We ran rev-vdW-DF2 on NH* on Ru(10-11) (0.93 nm² cell) and found that its work function at a coverage of 1.1 per nm² is 4.89 eV, its mean Bader charge per adsorbate at 1.1 per nm² is -0.69 e, its work function at a coverage of 4.3 per nm² is 4.04 eV, its mean Bader charge per adsorbate at 4.3 per nm² is -0.69 e, its work function at a coverage of 7.6 per nm² is 3.29 eV and its mean Bader charge per adsorbate at 7.6 per nm² is -0.68 e.

When an isolated [111] nanowire with a diameter of 0.94 nm, made of Mo (Im-3m) (12 atoms per repeat) is calculated with RPBE on rescaled r2SCAN geometries (remark: this method missed its lab check on elements' work functions), the work function is 4.05 eV.

We ran r2SCAN on a freestanding (110) thin film (t = 0.68 nm) of Ir (Fm-3m) (5 atomic layers, with 9.5 H atoms/nm² adsorbed in an ordered layer on the top face) (remark: this method missed its lab check on elements' work functions; magnetic here, unlike the bulk, perhaps spuriously) and found that its mean work function φ (upper and lower surfaces) is 5.23 eV.

When O-covered Cu(100) at a coverage of 23.7 O atoms/nm², starting from the clean surface (1.01 nm² cell) is calculated with r2SCAN+rVV10 (remark: a rebuilt layer, which a real surface needn't reach; its electronic state is in doubt; r2SCAN+rVV10's magnetism here may be an artefact; this method missed its lab check on level shifts), the work function is 5.73 eV and the change in work function from the unmodified surface is 1.13 eV.